Calculations on Sr<sub>2</sub>Ir in C2/m, no. 12 with r²SCAN yield an ε<sub>2</sub>^inter(3 eV) of 9.4 and an ε<sub>2</sub>^inter(5 eV) of 4.3. Calculations on LaCoC<sub>2</sub> in Amm2, no. 38 with r²SCAN yield an ε<sub>2</sub>^inter(0.5 eV) of 3.7, an ε<sub>2</sub>^inter(0.75 eV) of 6.1, an ε<sub>2</sub>^inter(1 eV) of 19, an ε<sub>2</sub>^inter(1.25 eV) of 24, an ε<sub>2</sub>^inter(1.5 eV) of 19 and an ε<sub>2</sub>^inter(2 eV) of 14. With r²SCAN, we obtain for ZrRh<sub>5</sub>Zn<sub>2</sub> in I4/mmm, no. 139 an ε<sub>2</sub>^inter(0.5 eV) of 72, an ε<sub>2</sub>^inter(0.75 eV) of 54, an ε<sub>2</sub>^inter(1 eV) of 53, an ε<sub>2</sub>^inter(1.25 eV) of 45, an ε<sub>2</sub>^inter(1.5 eV) of 40 and an ε<sub>2</sub>^inter(2 eV) of 36. Calculations on Hf<sub>3</sub>Au<sub>2</sub>Zn<sub>4</sub> in C2/m, no. 12 with r²SCAN yield an ε<sub>2</sub>^inter(0.5 eV) of 57, an ε<sub>2</sub>^inter(0.75 eV) of 38, an ε<sub>2</sub>^inter(1 eV) of 22, an ε<sub>2</sub>^inter(1.25 eV) of 18, an ε<sub>2</sub>^inter(1.5 eV) of 18 and an ε<sub>2</sub>^inter(2 eV) of 22. With r2SCAN+rVV10, we obtain for Ca<sub>5</sub>Au<sub>2</sub>Sb<sub>5</sub> in C2/m, no. 12 an ε<sub>2</sub>^inter(3 eV) of 14 and an ε<sub>2</sub>^inter(5 eV) of 6.6. With r²SCAN, we obtain for La<sub>2</sub>Cu<sub>4</sub>AsP<sub>3</sub> in P-4m2, no. 115 an ε<sub>2</sub>^inter(3 eV) of 15 and an ε<sub>2</sub>^inter(5 eV) of 8.3. Calculations on Ag<sub>3</sub>Bi in P6<sub>3</sub>/mmc, no. 194 with r²SCAN yield an ε<sub>2</sub>^inter(3 eV) of 8.9 and an ε<sub>2</sub>^inter(5 eV) of 4.5. With r²SCAN, we obtain for monoclinic La2Ni4CuB4 in C2/m, #12 an ε<sub>2</sub>^inter(3 eV) of 15 and an ε<sub>2</sub>^inter(5 eV) of 7.5. Calculations on Nb<sub>2</sub>MoCu in P4/mmm, no. 123 with r²SCAN yield an ε<sub>2</sub>^inter(0.5 eV) of 60, an ε<sub>2</sub>^inter(0.75 eV) of 59, an ε<sub>2</sub>^inter(1 eV) of 45, an ε<sub>2</sub>^inter(1.25 eV) of 31, an ε<sub>2</sub>^inter(1.5 eV) of 37 and an ε<sub>2</sub>^inter(2 eV) of 25. With r²SCAN, we obtain for Zr6IrSn in Pm-3 an ε<sub>2</sub>^inter(3 eV) of 11 and an ε<sub>2</sub>^inter(5 eV) of 8.6. Calculations on Ti3FeRh2 in Cmmm with r²SCAN yield an ε<sub>2</sub>^inter(3 eV) of 18 and an ε<sub>2</sub>^inter(5 eV) of 12. With r²SCAN, we obtain for Hf2Ir5Pt in Pbam an ε<sub>2</sub>^inter(3 eV) of 27 and an ε<sub>2</sub>^inter(5 eV) of 15. Calculations on Ba<sub>3</sub>Ga<sub>2</sub>Si<sub>3</sub> in Cmcm, no. 63 with r²SCAN yield an ε<sub>2</sub>^inter(0.5 eV) of 23, an ε<sub>2</sub>^inter(0.75 eV) of 19, an ε<sub>2</sub>^inter(1 eV) of 14, an ε<sub>2</sub>^inter(1.25 eV) of 14, an ε<sub>2</sub>^inter(1.5 eV) of 14 and an ε<sub>2</sub>^inter(2 eV) of 17. Calculations on CaRuN<sub>3</sub> in P2/m, no. 10 with r²SCAN yield an ε<sub>2</sub>^inter(3 eV) of 7.7 and an ε<sub>2</sub>^inter(5 eV) of 4.5. Calculations on Pt<sub>9</sub>InSb<sub>2</sub> in P4/mmm, no. 123 with r²SCAN yield an ε<sub>2</sub>^inter(3 eV) of 22 and an ε<sub>2</sub>^inter(5 eV) of 8.5. With r2SCAN+U, we obtain for Ba2NiO4 in I4/mmm an ε<sub>2</sub>^inter(3 eV) of 2.6 and an ε<sub>2</sub>^inter(5 eV) of 0.65. Calculations on PdSn<sub>6</sub>Bi<sub>2</sub> in P-62m, no. 189 with r2SCAN+rVV10 yield an ε<sub>2</sub>^inter(3 eV) of 13 and an ε<sub>2</sub>^inter(5 eV) of 4.1. Calculations on Nb<sub>6</sub>RhC<sub>4</sub> in Cmcm, no. 63 with r²SCAN yield an ε<sub>2</sub>^inter(0.5 eV) of 99, an ε<sub>2</sub>^inter(0.75 eV) of 65, an ε<sub>2</sub>^inter(1 eV) of 45, an ε<sub>2</sub>^inter(1.25 eV) of 35, an ε<sub>2</sub>^inter(1.5 eV) of 29 and an ε<sub>2</sub>^inter(2 eV) of 22. With r²SCAN, we obtain for HfTiRh in P4/mmm an ε<sub>2</sub>^inter(3 eV) of 15 and an ε<sub>2</sub>^inter(5 eV) of 9.5. Calculations on ScZr<sub>2</sub>TiO in P4/mmm, no. 123 with r²SCAN yield an ε<sub>2</sub>^inter(3 eV) of 13 and an ε<sub>2</sub>^inter(5 eV) of 6.6. With r²SCAN, we obtain for PtZnGa<sub>2</sub> in Cmcm, no. 63 an ε<sub>2</sub>^inter(0.5 eV) of 33, an ε<sub>2</sub>^inter(0.75 eV) of 39, an ε<sub>2</sub>^inter(1 eV) of 49, an ε<sub>2</sub>^inter(1.25 eV) of 33, an ε<sub>2</sub>^inter(1.5 eV) of 28 and an ε<sub>2</sub>^inter(2 eV) of 20. Calculations on CoRuAl2 in P4/mmm with r²SCAN yield an ε<sub>2</sub>^inter(0.5 eV) of 46, an ε<sub>2</sub>^inter(0.75 eV) of 29, an ε<sub>2</sub>^inter(1 eV) of 26, an ε<sub>2</sub>^inter(1.25 eV) of 24, an ε<sub>2</sub>^inter(1.5 eV) of 16 and an ε<sub>2</sub>^inter(2 eV) of 12. Calculations on Pt<sub>3</sub>Bi<sub>2</sub> in Ibam, no. 72 with r²SCAN yield an ε<sub>2</sub>^inter(3 eV) of 16 and an ε<sub>2</sub>^inter(5 eV) of 8.9. With r2SCAN+rVV10, we obtain for Y<sub>4</sub>SiTe<sub>2</sub>Se in P2/m, no. 10 an ε<sub>2</sub>^inter(0.5 eV) of 16, an ε<sub>2</sub>^inter(0.75 eV) of 6.2, an ε<sub>2</sub>^inter(1 eV) of 4.2, an ε<sub>2</sub>^inter(1.25 eV) of 7.1, an ε<sub>2</sub>^inter(1.5 eV) of 6.8 and an ε<sub>2</sub>^inter(2 eV) of 7.9. Calculations on MgNi4Al3 in R-3m with r²SCAN yield an ε<sub>2</sub>^inter(0.5 eV) of 32, an ε<sub>2</sub>^inter(0.75 eV) of 7.7, an ε<sub>2</sub>^inter(1 eV) of 5.6, an ε<sub>2</sub>^inter(1.25 eV) of 6.7, an ε<sub>2</sub>^inter(1.5 eV) of 6.3 and an ε<sub>2</sub>^inter(2 eV) of 8.2. Calculations on La<sub>2</sub>PdAgSb<sub>4</sub> in P-4m2, no. 115 with r2SCAN+rVV10 yield an ε<sub>2</sub>^inter(0.5 eV) of 66, an ε<sub>2</sub>^inter(0.75 eV) of 33, an ε<sub>2</sub>^inter(1 eV) of 20, an ε<sub>2</sub>^inter(1.25 eV) of 13, an ε<sub>2</sub>^inter(1.5 eV) of 9.6 and an ε<sub>2</sub>^inter(2 eV) of 12. With r²SCAN, we obtain for Gd<sub>3</sub>CCl<sub>3</sub> in I4<sub>1</sub>32, no. 214 an ε<sub>2</sub>^inter(0.5 eV) of 14, an ε<sub>2</sub>^inter(0.75 eV) of 14, an ε<sub>2</sub>^inter(1 eV) of 19, an ε<sub>2</sub>^inter(1.25 eV) of 11, an ε<sub>2</sub>^inter(1.5 eV) of 7.2 and an ε<sub>2</sub>^inter(2 eV) of 3.8. With r²SCAN, we obtain for Sc<sub>4</sub>BSe<sub>3</sub> in Cmmm, no. 65 an ε<sub>2</sub>^inter(3 eV) of 6.2 and an ε<sub>2</sub>^inter(5 eV) of 9.0. Calculations on Ti2FeCo in P4/mmm with r²SCAN yield an ε<sub>2</sub>^inter(3 eV) of 23 and an ε<sub>2</sub>^inter(5 eV) of 10. With r²SCAN, we obtain for VCrB4 in P6/mmm an ε<sub>2</sub>^inter(0.5 eV) of 62, an ε<sub>2</sub>^inter(0.75 eV) of 58, an ε<sub>2</sub>^inter(1 eV) of 46, an ε<sub>2</sub>^inter(1.25 eV) of 44, an ε<sub>2</sub>^inter(1.5 eV) of 33 and an ε<sub>2</sub>^inter(2 eV) of 21. With r²SCAN, we obtain for ZrTi<sub>3</sub>As<sub>2</sub> in I4mm, no. 107 an ε<sub>2</sub>^inter(0.5 eV) of 50, an ε<sub>2</sub>^inter(0.75 eV) of 34, an ε<sub>2</sub>^inter(1 eV) of 33, an ε<sub>2</sub>^inter(1.25 eV) of 34, an ε<sub>2</sub>^inter(1.5 eV) of 27 and an ε<sub>2</sub>^inter(2 eV) of 18. With r²SCAN, we obtain for TiTa2Nb in P4/mmm an ε<sub>2</sub>^inter(0.5 eV) of 152, an ε<sub>2</sub>^inter(0.75 eV) of 59, an ε<sub>2</sub>^inter(1 eV) of 32, an ε<sub>2</sub>^inter(1.25 eV) of 21, an ε<sub>2</sub>^inter(1.5 eV) of 14 and an ε<sub>2</sub>^inter(2 eV) of 8.2.